Calculated properties

Formula & Symmetry & Functional & Total magnetic moment per atom [μ_B/atom] \\
\hline
KMn2Cr3Te8 & C2/m & r²SCAN+rVV10 & 1.22 \\